Simulation summary

When Mg2Cd2TeSe3 (space group C2) is calculated with r2SCAN, the mean electron mass is 0.17 m_e.

We ran MVS on a two-dimensional (2D) nanosheet of MoWSeTe3 (space group Pmn2_1) (2 layers thick) and found that its mean electron mass is 0.48 m_e.

We ran r2SCAN on SnZrCu4S6 (space group Cm) (remark: doubtful: the gap is so narrow that the bands may be inverted) and found that its mean electron mass is 0.29 m_e.

We ran HSE06 on Ag2ZnSiS2Se2 (space group P1) and found that its mean electron mass is 0.19 m_e.

When Hg2SeS (space group P2_1/m) is calculated with r2SCAN+D3(BJ), the mean electron mass is 0.40 m_e.

When AgNa2Cl3 (space group I4/mmm) is calculated with AM05, the mean electron mass is 0.37 m_e.

When InAl3Ba6O12 (space group Amm2) is calculated with r2SCAN, the mean electron mass is 0.63 m_e.

When HfZn2SiO6 (space group R3) is calculated with r2SCAN, the mean electron mass is 0.38 m_e.

When SnGeSSe3 (space group P21/m) is calculated with OFR2, the mean electron mass is 0.41 m_e.

When Pt2Hf2S3Se5 (space group Cm) is calculated with optB88-vdW (remark: doubtful), the mean electron mass is 0.36 m_e.

We ran TASK on BiSb3S2Te4 (space group Pm) and found that its mean electron mass is 0.19 m_e.

When Rb2NiCl5 (space group I4mm) is calculated with r2SCAN, the mean electron mass is 2.78 m_e.